compound  space group  case  functional  remark  result
monoclinic gallia  -  calcium–lithium defect pair (Ca$_\text{Ga}$–Li$_\text{Ga}$), charge 0, spin 1/2, on the Ga site with 4 O at a mean 1.84 Å and the Ga site with 6 O at a mean 2.00 Å, about C1 symmetry, nucleus: Ga with 6 O at 1.92 to 2.18 Å, 2.18 Å from the atom with the most spin  DD-PBE0 on HSE06 geometries  the isotropic part lacks core polarization  isotropic hyperfine parameter a(⁶⁹Ga) -15.8 MHz; Ga-69 dipolar hyperfine constant A$_{dip}$ (A∥ = A$_{iso}$ + 2A_dip) 0.96 MHz
beta-trisilicon tetranitride  -  magnesium–silicon defect pair (Mg$_\text{Si}$–Si$_\text{N}$), charge -2, spin 1/2, on the N site with 3 Si at a mean 1.74 Å, about Cs symmetry, nucleus: Si with 4 N at 1.75 to 1.76 Å, 2.83 Å from the atom with the most spin  HSE06  the isotropic part lacks core polarization  Si-29 contact hyperfine constant 10.3 MHz; b(²⁹Si) (A∥ = a + 2b) -1.30 MHz
aqueous oxidation of the Si-Si bond of Si(BH3⁻)(SiH3)(OH)-SiH3 (a cluster model of silicon with boron) by peracetic acid  -  concerted oxidation with 3 additional explicit waters, etchant concentration 1 mol L⁻¹  LC-ωPBE-D3(BJ)/SMD//B3LYP-D4  this method missed its lab check; the change with temperature is unreliable  log10(k$_{Eyring}$/s⁻¹) per bond at 80 °C with 1 mol/L etchant -5.0
CH$_{4}$* → CH$_{3}$* + H* step on the (001) face of Al/Cu-terminated η2-CuAl, indexed with b < c < a  -  -  optB88-vdW//rev-vdW-DF2  not checked against measurements  ΔE of reaction with adsorbates at infinite separation -0.18 eV
amorphous In-Ga-Zn-O (In:Ga:Zn = 1:2:1)  -  In atom (neighbours O at 2.11, 2.19, 2.19, 2.26, 2.29 and 2.35 Å; nearest metal Ga at 3.12 Å; 4.2 Å from the defect) at an O vacancy with one H 3.7 Å away (charge 0; as H on metal; the missing O was bonded to 1 In and 2 Ga; the metals nearest to the vacant site are In at 1.7 Å, Ga at 1.8 Å, In at 2.7 Å, Ga at 2.8 Å and Ga at 3.2 Å)  HSE06 on r²SCAN geometries  a learned potential made the glass; it may ionize in a larger cell; this form is never the stable one in HSE06  s-projected atomic spin population (PAW sphere) 0.005 electrons; p-projected spin density integrated over the atomic PAW sphere 0.002 electrons; net spin of d character in the atom's projector augmented-wave sphere 0.000 electrons
4H-carborundum  -  phosphorus replacing silicon adjacent to vanadium replacing silicon, 4H polytype, charge 0, spin 1, on the quasi-cubic site of Si and the quasi-cubic site of Si, about C1 symmetry, nucleus: V with 4 C at 2.01 to 2.06 Å, part of the defect and with the most spin  HSE06  transition-metal guests' couplings missed their lab check; the orbital term is left out, and may be large  principal ⁵¹V hyperfine coupling constant of smallest magnitude -54.5 MHz; A(⁵¹V) principal value (second largest in magnitude) -70.4 MHz; largest-magnitude principal value of the ⁵¹V hyperfine tensor -84.8 MHz; ⁵¹V isotropic HFCC (core polarisation only) -231 MHz
zircon (ZrSiO$_{4}$)  -  aluminum–hydrogen defect pair (Al$_\text{Si}$–H$_\text{i}$), minimum-energy configuration at every charge state  HSEsol  the pair may not be bound; not checked against measurements  relaxation volume in charge state -2 with the Fermi level at the valence band maximum 8.6 Å3; relaxation volume in charge state -2 with the Fermi level at the conduction band minimum 0.5 Å3; dΔE_f/dε for (001) in-plane biaxial strain (positive in tension), q = -2, ε$_{F}$ = 0 at the VBM -27 meV/%; lowest slope of formation energy vs. tensile strain among defect orientations, uniaxial stress along [100], charge -2, Fermi level at the valence band maximum -23 meV/%; maximum strain derivative of the defect formation energy over orientations, uniaxial tension along [100], charge state -2, Fermi level at the VBM -2 meV/%
chlorinated α-Al2O3(0001), with 5.1 terminal Cl and 5.1 bridging OH per nm²  -  recoil ejection of OH from the surface, whole OH group kicked along the outward surface normal, 3 O–Al bonds to the surface, group's O atom 2.63 Å below the topmost atom, 1.37 nm² cell, 0 K  r²SCAN molecular dynamics  not checked against measurements; it passes close to another atom; the threshold for a recoil of one of its atoms alone could be quite different  recoil ejection threshold 10.4 eV; recoil-threshold to frozen-atom-removal energy ratio 1.48
diamond cubic elemental silicon  Fd$\bar{3}$m  substitutional manganese dopant (Mn$_\text{Si}$), q = +1, S = 2/2, without phonon–carrier scattering, n$_{def}$ = 1×10²⁰ cm⁻³  PBEsol (partly with r²SCAN force constants) + T-matrix and Boltzmann transport  the same calculation in r2SCAN missed its lab check on dopants that give free carriers; leaves out scattering by the defect's spin or reorientation; from a small supercell, whose images affect the defect strongly; sensitive to a small gap between the defect's levels  mode-averaged phonon-defect scattering rate at ν = 1 THz 0.39 ns⁻¹; mode-averaged phonon-defect scattering rate at ν = 1.5 THz 2.3 ns⁻¹; mode-averaged phonon-defect scattering rate at ν = 2 THz 12 ns⁻¹; mode-averaged phonon-defect scattering rate at ν = 3 THz 130 ns⁻¹; mode-averaged phonon-defect scattering rate at ν = 4 THz 110 ns⁻¹; mode-averaged phonon-defect scattering rate at ν = 6 THz 110 ns⁻¹
the transition state in the aqueous cleavage of the Si-Si bond of SiH3-SiH3 (a cluster model of silicon) by HF  -  1 further explicit water, etchant at 1 mol/L, direct path with no adduct; at this point: Si-F forms, Si-Si breaks and 2 H transfers  B3LYP-D4/C-PCM  a structure keeps a stray imaginary mode  Si–Si distance to the leaving group 2.575 Å; absolute value of the imaginary frequency 233 cm⁻¹; Si···F distance for the bond being formed 1.756 Å; entering group–reaction centre–leaving group angle 173 deg
monoclinic Hf$_{0.25}$Zr$_{0.75}$O$_{2}$, space group P21/c, with Ti substituted on 3.12% of the cation sublattice  -  relaxed lattice parameters and positions (zero stress), one Zr$_{24}$Hf$_{7}$TiO$_{64}$ SQS, no configurational averaging  r²SCAN+rVV10  -  CN_eff(Ti) 5.8; average bond length l$_{av}$ of Ti 2.015 Å; CN_eff(Zr) 6.7; average bond length l$_{av}$ of Zr 2.140 Å; CN_eff(Hf) 6.8; average bond length l$_{av}$ of Hf 2.129 Å
germanium  Fd$\bar{3}$m  manganese impurity on a germanium site at a pure-edge Lomer dislocation, Burgers vector 1/2⟨110⟩, line along ⟨110⟩, glide plane (001), core structure: 5/7 ring, one defect per 16.1 Å of line  r2SCAN  the crystal between the cell's cores is strongly sheared  d$_{NN}$(Mn), bulk, q = 0 2.44 Å; Löwdin atomic charge on Mn in the bulk (q = 0) 0.95 e; Hirshfeld-projected atomic moment of manganese in the bulk for defect charge 0 3.88 Bohr magnetons; relaxation volume in the bulk, charge state 0 2.4 Å3
a free-standing (110) film of 6 cation layers cut from rutile (P42/mnm) TiO2  -  2×1 cell, bare, doped with 1 La for Ti and 1 interstitial H per 38 Å² cell, dopants in the middle layers  LDA on r²SCAN+rVV10 geometries  not checked against measurements  solution energy (taking up hexagonal La2O3 and H2O and giving off rutile TiO2) 1.364 eV per La; absolute difference in vacuum-level step between the doped and undoped films 1.72 eV
amorphous In-Ga oxide (In:Ga = 2:1)  -  O atom (bonded to 3 In at 2.03 to 2.10 Å), defect-free, quenched sample 4  r2SCAN  such values missed their lab check; a learned potential made the glass  ¹⁷O QCC (C_Q) 4.99 MHz; η$_{Q}$ 0.28
the gas-phase dissociative electron attachment e⁻ + BMe3(thf) → BMe2(thf) + CH3⁻  -  thf: tetrahydrofuran  CCSD(T)//ωB97X-D3(BJ)  not checked against measurements  thermochemical reaction threshold ΔE(0 K) 4.18 eV
bare Ir(111)  -  ordered monolayer of the phosphonic acid C12H24F3O3P (R-PO(OH)2 → RPO3H* + ½ H2, R = 12,12,12-trifluorododecyl), 3.93 molecules per nm², 1 per cell  BEEF-vdW on rev-vdW-DF2 geometries  not checked against measurements; a thicker slab probably binds a little more strongly  monolayer formation energy per molecule from the uncoated substrate and the vapor (negative values favorable) -1.63 eV
zinc-blende BN  -  Cu replacing B, total magnetic moment 1 μB for q = -1 and 0 μB for q = -2  r2SCAN  such energies were too low in their lab check  photon energy of vertical emission on electron capture at charge -1, if radiative 1.44 eV; E$_{abs}$ for electron photoemission to the conduction band from q = -2 (vertical) 2.26 eV; photon energy of vertical emission on hole capture at charge -2, if radiative 2.74 eV; vertical hole photoionization energy of the defect in charge state -1 3.56 eV
product complex for the gas-phase ligand-exchange reaction NiCl$_{2}$ + SiH$_{2}$I$_{2}$ → NiClI + SiH$_{2}$ClI  -  spin triplet  ωB97X-D3(BJ)  -  relative entropy at 298 K and 1 bar (vs. separated reactants) -134.5 J/(mol K); r(Ni–I) for the extra bond linking the two reactants 2.62 Å; Mayer bond order (MBO) of the additional Ni–I bond linking the reactants 0.54; total Hirshfeld charge of the reactant 1 fragment -0.11 e; net spin population on the first reactant fragment 1.74
a bilayer of ZrSSe (Se-Zr-S from the bottom) on HfSe2 with its upper layer shifted 5/6 of the cell's long diagonal from AbC CaB stacking  -  sites lettered from the bottom, anions in capitals, strained to a common lattice, AbC AbC is at 1/3  r²SCAN+rVV10  not checked against measurements  ΔE relative to AbC AbC stacking 57.18 meV per unit cell; d$_{int}$ (distance between the layers' facing atomic planes) 3.500 Å; ΔV (top vacuum − bottom vacuum) 47.5 mV
clean Cu(111) surface  -  C atom (bonded to 3 H and C; one of 2 alike) of intact adsorbed HNEt2, surface concentration Γ = 1.14 nm⁻²  RPBE ΔSCF on r²SCAN+rVV10 geometries  not checked against measurements; the hole is probably overscreened in this small cell  core-level C 1s binding-energy shift (relative to C bonded to 3 H and C in gaseous HNEt2, after adding the adsorbate-free surface's work function) -0.90 eV
decomposition of CH$_{2}$C(CH$_{2}$)NCHC* to CH$_{2}$C(CH$_{2}$)N* + CHC* on Si-terminated NiSi$_{2}$(111) with an overlayer of 15.6 Si atoms nm⁻²  -  supercell area of 1.15 nm²  RPBE//rev-vdW-DF2  the surface itself rearranges; the barrier may be too high, as the path starts above the reactants' lowest state  intrinsic activation energy of the surface step, from the adsorbed reactant 1.34 eV
HfZrO4  Pc  Ti on Hf's site next to interstitial H, polar orthorhombic phase, Hf and Zr in alternate (001) planes, charge -2, spin 1/2, about C1 symmetry, nucleus: Ti with 7 O at 2.05 to 2.51 Å, part of the defect and with the most spin  HSE06  -  atomic spin population (Voronoi partitioning) 0.917 electrons; s-projected spin magnetization within the atom's PAW sphere 0.005 electrons; p-projected spin magnetization within the atom's PAW sphere 0.006 electrons; d contribution to the site's PAW-sphere spin magnetisation 0.884 electrons
GaN(10$\bar{1}$0) passivated with one NH$_{2}$ group on every outermost Ga and one H atom on every outermost N  -  band of the antisymmetric N-H stretch of weakly hydrogen-bonded NH2 bonded to Ga (one mode per cell) at the reacting site after the step N-H* + HfCl4 → N-HfCl3* + HCl, 1.0 nm² surface cell  rev-vdW-DF2  not checked against measurements; the product may have lower forms  per-cell infrared absorption intensity for light polarized normal to the surface 0.0 km/mol
In$_{3}$AlAs$_{4}$  P$\bar{4}$3m  rhodium replacing aluminum (Rh$_\text{Al}$), chemically ordered alloy  HSE06  spin-orbit coupling matters here, and is left out; less sure for a partly filled d or f shell  (+1/0) level relative to the valence band maximum 0.44 eV; (+1/0) level's depth below the conduction band minimum 0.60 eV; (0/−1) level relative to the valence band maximum 0.71 eV; (0/−1) level's depth below the conduction band minimum 0.33 eV
low quartz (silicon dioxide)  -  tin–fluorine defect pair (Sn$_\text{Si}$–F$_\text{i}$), minimum-energy configuration at every charge state  HSE06  the supercell may bias an open shell's anisotropy; not checked against measurements  biaxial strain coefficient of the formation energy, (001) plane, tensile strain positive, charge state q = 0 -159 meV/%; lowest slope of formation energy vs. tensile strain among defect orientations, uniaxial stress along [100], charge 0 -108 meV/%; maximum ∂E$_{form}$/∂ε over orientations, uniaxial tension along [100] with lateral relaxation, charge state 0 -48 meV/%
Al$_{3}$Ir  P6$_{3}$/mmc  freestanding 0.43 nm (11$\bar{2}$0) film, 2-monolayer film, J ∥ [0001], 300 K  RPBE on rescaled r²SCAN geometries  not checked against measurements  ballistic Landauer conductance per width 2.86 G₀/nm; ballistic conductance normalised to cross-sectional area 0.513 ×10¹⁵ S/m²; area-normalized ballistic conductance relative to bulk 1.36; bulk-normalized conductivity (CRTA, same τ as bulk) 1.37
OH-terminated m-HfO$_{2}$($\bar{1}$11) (terminal OH: 2.3 nm⁻², bridging OH: 2.3 nm⁻²)  -  C atom (in C6H17HfN3; bonded to 2 H, N and Hf) of the adsorbed product of the step O-Hf(NMe2)3* + O → O-Hf(NMe2)2(NMeCH2)* + OH (earlier: Hf(NMe2)4 binds at O-H and loses NMe2 as HNMe2), surface concentration Γ = 0.76 nm⁻²  r²SCAN ΔSCF on r²SCAN+rVV10 geometries  not checked against measurements; the product may have lower forms; about the mean of a spin-split line  initial-state C 1s chemical shift relative to C bonded to 3 H and N in gaseous Hf(NMe2)4, averaged over 8 such sites 0.70 eV
aluminium nitride  P6$_{3}$mc  Cd substituting for Al at an a-type threading edge dislocation (TED), Burgers vector 1/3⟨11-20⟩, line along [0001], glide plane (1-100), core structure: 4 ring, one defect per 10.0 Å of line  r2SCAN  this method missed its lab check in Si; the clean core has a lower form, which was corrected for  dislocation binding energy for a Fermi level 0.56 eV above the valence band maximum, positive if attractive 2.56 eV; dislocation binding energy for a Fermi level 3.09 eV above the valence band maximum, positive if attractive 2.30 eV
monoclinic P21/c Hf$_{0.5}$Zr$_{0.5}$O$_{2}$ co-doped with Zn (6.25%) and W (6.25%) on the cation sublattice  -  relaxed lattice parameters and positions (zero stress), one Hf$_{14}$Zr$_{14}$Zn$_{2}$W$_{2}$O$_{64}$ SQS, no configurational averaging  HSE06  -  average low-frequency dielectric constant at constant strain 19.8; lowest eigenvalue of the clamped static dielectric tensor 16.5; intermediate principal static dielectric constant at constant strain 20.8; largest principal static relative permittivity ε^S 22.1
gas-phase insertion NbH3Cp2 + SiF2 → NbH2(SiHF2)Cp2  -  -  transition-state theory with Eckart tunneling on ωB97M-V//ωB97X-D3(BJ)  this method missed its lab check on rates; overstated, as the saddle lies below the reactants; may be far slower at low pressure  base-10 logarithm of the high-pressure-limit probability of reaction per collision at 100 °C -6.3; base-10 logarithm of the high-pressure-limit probability of reaction per collision at 200 °C -6.2; base-10 logarithm of the high-pressure-limit probability of reaction per collision at 300 °C -6.1; base-10 logarithm of the high-pressure-limit probability of reaction per collision at 400 °C -6.0
diamond (carbon)  -  germanium–nitrogen defect pair (Ge$_\text{C}$–N$_\text{C}$), charge 0, spin 1/2, about Cs symmetry, nucleus: C with 4 C at 1.49 to 1.55 Å, 1.49 Å from the atom with the most spin, mean of 2 alike  r²SCAN on HSE06 geometries  in a test radical the isotropic part was over 25% off the all-electron value  A$_{iso}$(¹³C) -27.1 MHz; b(¹³C) (where A∥ = a + 2b) 0.97 MHz
single interstitial In atom in a-Zr$_{2}$Al$_{2}$O$_{7}$  -  averaged over the lowest-energy site in each cell  r2SCAN  not checked against measurements; a learned potential made the glass  (+3/+1) level relative to the valence band maximum 2.51 eV